Simulation summary

With r2SCAN, we obtain for AgZn2Al (Pmm2) a minimum Zn–Zn interatomic distance of 2.72 Å and a nearest-neighbour Ag–Al distance of 2.74 Å.
With r2SCAN+rVV10, we obtain for NaTlNpS3 (P21/m) a nearest-neighbour Np–S distance of 2.61 Å, a nearest-neighbour Na–S distance of 2.84 Å and a nearest-neighbour Tl–S distance of 2.99 Å.
With r2SCAN, we obtain for KLaO2 (P63/mmc) a nearest-neighbour La–O distance of 2.46 Å and a nearest-neighbour K–O distance of 2.88 Å.
Calculations on MgSc4S5 (I4/m) with r2SCAN yield a nearest-neighbour Mg–S distance of 2.55 Å and a nearest-neighbour Sc–S distance of 2.58 Å.
Calculations on Rb3In3SnO8 (R-3m) with r2SCAN yield a nearest-neighbour Sn–O distance of 2.11 Å, a nearest-neighbour In–O distance of 2.19 Å and a nearest-neighbour Rb–O distance of 2.86 Å.
With r2SCAN, we obtain for Sc2Pd2Al (C2/c) a nearest-neighbour Pd–Al distance of 2.54 Å and a nearest-neighbour Sc–Pd distance of 2.74 Å.
Calculations on Y6Co2Ru (Immm) with r2SCAN yield a minimum Co–Co interatomic distance of 2.12 Å, a nearest-neighbour Y–Co distance of 2.73 Å and a nearest-neighbour Y–Ru distance of 2.81 Å.
Calculations on Y4Mg3Au10 (Cmce) with r2SCAN yield a minimum Au–Au interatomic distance of 2.78 Å, a nearest-neighbour Mg–Au distance of 2.81 Å and a nearest-neighbour Y–Au distance of 2.88 Å.
Calculations on C10H16N2O8Pd (P1) with r2SCAN+rVV10 yield a nearest-neighbour H–O distance of 1.01 Å, a nearest-neighbour N–H distance of 1.02 Å, a nearest-neighbour H–C distance of 1.09 Å, a nearest-neighbour C–O distance of 1.23 Å and a nearest-neighbour Pd–O distance of 2.00 Å.
With r2SCAN, we obtain for Ca2RhCu (P21/m) a nearest-neighbour Rh–Cu distance of 2.45 Å and a nearest-neighbour Ca–Cu distance of 2.94 Å.
With r2SCAN, we obtain for Ba3Pd2Zn3 (Cmcm) a nearest-neighbour Pd–Zn distance of 2.62 Å and a nearest-neighbour Ba–Zn distance of 3.24 Å.
With r2SCAN+rVV10, we obtain for La4PdSe2S (P2/m) a nearest-neighbour La–Pd distance of 2.94 Å, a nearest-neighbour La–S distance of 2.95 Å and a nearest-neighbour La–Se distance of 3.02 Å.
With r2SCAN+rVV10, we obtain for BaCuCl3 (P21/c) a nearest-neighbour Cu–Cl distance of 2.19 Å and a nearest-neighbour Ba–Cl distance of 3.11 Å.
Calculations on Rb2PbMgCl6 (Fm-3m) with r2SCAN+rVV10 yield a nearest-neighbour Mg–Cl distance of 2.47 Å, a nearest-neighbour Pb–Cl distance of 2.81 Å and a nearest-neighbour Rb–Cl distance of 3.74 Å.
Calculations on IrSb2 (Pnnm) with r2SCAN yield a nearest-neighbour Ir–Sb distance of 2.64 Å.
With r2SCAN, we obtain for Ca2RuInN (P4/mmm) a nearest-neighbour Ru–N distance of 1.91 Å, a nearest-neighbour Ca–N distance of 2.53 Å and a nearest-neighbour Ca–In distance of 3.17 Å.
Calculations on Zr4PTe4 (C2/m) with r2SCAN+rVV10 yield a nearest-neighbour Zr–P distance of 2.48 Å and a nearest-neighbour Zr–Te distance of 2.90 Å.
With r2SCAN, we obtain for CaPuO2I (P21/m) a nearest-neighbour Pu–O distance of 2.17 Å, a nearest-neighbour Ca–O distance of 2.28 Å and a nearest-neighbour Ca–I distance of 3.32 Å.
With r2SCAN+rVV10, we obtain for RbTl2VBr8 (P2/m) a nearest-neighbour V–Br distance of 2.50 Å, a nearest-neighbour Tl–Br distance of 2.98 Å and a nearest-neighbour Rb–Br distance of 3.38 Å.
With r2SCAN, we obtain for La4Ni2Ga5 (P2/m) a minimum Ni–Ni interatomic distance of 2.30 Å, a nearest-neighbour Ni–Ga distance of 2.37 Å, a minimum Ga–Ga interatomic distance of 2.56 Å, a nearest-neighbour La–Ni distance of 2.89 Å and a nearest-neighbour La–Ga distance of 3.16 Å.
Calculations on K3Ce2ZrSe6 (C2/m) with r2SCAN+rVV10 yield a nearest-neighbour Zr–Se distance of 2.76 Å, a nearest-neighbour Ce–Se distance of 2.95 Å and a nearest-neighbour K–Se distance of 3.22 Å.
Calculations on KTlFe2Cl8 (C2/m) with r2SCAN+U+rVV10 yield a nearest-neighbour Fe–Cl distance of 2.21 Å, a nearest-neighbour K–Cl distance of 3.16 Å and a nearest-neighbour Tl–Cl distance of 3.20 Å.
Calculations on Tl2TiBr6 (Fm-3m) with r2SCAN+rVV10 yield a nearest-neighbour Ti–Br distance of 2.50 Å and a nearest-neighbour Tl–Br distance of 3.61 Å.
Calculations on CsCaBiI6 (P312) with r2SCAN+rVV10 yield a nearest-neighbour Bi–I distance of 3.09 Å, a nearest-neighbour Ca–I distance of 3.12 Å and a nearest-neighbour Cs–I distance of 3.75 Å.
With r2SCAN+rVV10, we obtain for C12H14N2O2S4 (P21/c) a nearest-neighbour C–H distance of 1.09 Å, a nearest-neighbour C–O distance of 1.22 Å, a minimum C–C interatomic distance of 1.35 Å, a nearest-neighbour C–N distance of 1.36 Å and a nearest-neighbour C–S distance of 1.64 Å.
With r2SCAN+U+rVV10, we obtain for Rb2MnBrCl5 (I4mm) a nearest-neighbour Mn–Cl distance of 2.29 Å, a nearest-neighbour Mn–Br distance of 2.46 Å and a nearest-neighbour Rb–Cl distance of 3.48 Å.
Calculations on Tl2LaYSe4 (P2/m) with r2SCAN+rVV10 yield a nearest-neighbour Y–Se distance of 2.88 Å, a nearest-neighbour La–Se distance of 2.99 Å and a nearest-neighbour Tl–Se distance of 3.27 Å.
Calculations on C10H12IN5O3 (P21) with r2SCAN+rVV10 yield a nearest-neighbour C–I distance of 2.07 Å.
With r2SCAN, we obtain for ScZr2Ni3Al3 (Amm2) a nearest-neighbour Ni–Al distance of 2.43 Å, a nearest-neighbour Zr–Ni distance of 2.69 Å and a nearest-neighbour Sc–Ni distance of 2.72 Å.
With r2SCAN, we obtain for SrAg2O2 (I41/amd) a nearest-neighbour Ag–O distance of 2.09 Å and a nearest-neighbour Sr–O distance of 2.42 Å.
With r2SCAN, we obtain for V10Ge3Si3 (Fmm2) a minimum V–V interatomic distance of 2.37 Å, a minimum Ge–Ge interatomic distance of 2.39 Å, a nearest-neighbour V–Si distance of 2.47 Å and a nearest-neighbour V–Ge distance of 2.52 Å.
Calculations on SrMnCl5 (C2/c) with r2SCAN+U+rVV10 yield a nearest-neighbour Mn–Cl distance of 2.27 Å and a nearest-neighbour Sr–Cl distance of 2.85 Å.